Computed values

crystal	symmetry	case	method	remark	result
ordered WSe0.5Te1.5	-	2D form	rev-vdW-DF2	doubtful	electron affinity 3.52 eV
hexagonal Sc2GaAlO6	P-6m2	under biaxial strain of +1.5% in the (10-10) plane	r²SCAN	-	calculated band gap 3.68 eV
AlGa3O6	Cm	-1% biaxial strain in the (010) plane	GGA-PBEsol	-	mean atomic volume 10.1 Å³/atom
cubic PbRuO3	Pm-3m	-	HSE06	-	maximum local spin moment 1.113 Bohr magnetons